Simulation summary

GGA-PBE predicts that rhombohedral V₂Zr₂HfN₅ (space group R3̄m, no. 166) (+1.5% biaxial strain in the (11-20) plane) has a DOS near E_F (about ±0.2 eV) of 0.512 states/eV per atom. r²SCAN predicts that orthorhombic WMoO₅ (space group Amm2, no. 38) has a DOS near E_F (about ±0.2 eV) of 0.289 states/eV per atom. MS2 predicts that monoclinic In₄Au (space group C2/m, no. 12) (-1% biaxial strain in the (100) plane) has a DOS near E_F (about ±0.2 eV) of 0.391 states/eV per atom. WC gives NiAs-type molybdenum mononitride (+2.25% biaxial strain in the (11-20) plane) a DOS near E_F (about ±0.2 eV) of 0.532 states/eV per atom, a mean magnitude of the group velocity on the Fermi surface of 6.339 10⁵ m/s, a ΔE vs. the undeformed cell of 24.34 meV per atom and an avg. in-plane stress (+ = tension) of 16.48 GPa. DFT-LDA predicts that hexagonal niobium monophosphide (space group P6₃/mmc, no. 194) (on the lattice of VP) has a DOS near E_F (about ±0.2 eV) of 0.351 states/eV per atom and a mean magnitude of the group velocity on the Fermi surface of 4.329 10⁵ m/s. GGA-PBE predicts that tetragonal Ni₆FeMn (space group P4/mmm, no. 123) (+2.4% biaxial strain in the (001) plane) has a DOS near E_F (about ±0.2 eV) of 0.726 states/eV per atom, a spin polarisation in the vicinity of the Fermi level of -45.46 %, a max. atomic spin moment m_s of 3.394 Bohr magnetons, a ΔE vs. the undeformed cell of 8.655 meV per atom and an avg. in-plane stress (+ = tension) of 4.756 GPa. revTPSS gives orthorhombic Al₂Mo₃Nb₃ (space group Pmm2, no. 25) (+0.8% uniaxial strain along [100]) a DOS near E_F (about ±0.2 eV) of 0.924 states/eV per atom. r2SCAN+rVV10 gives a sheet of MoTaTe₄ (+1% biaxial strain in its plane) a DOS near E_F (about ±0.2 eV) of 0.649 states/eV per atom.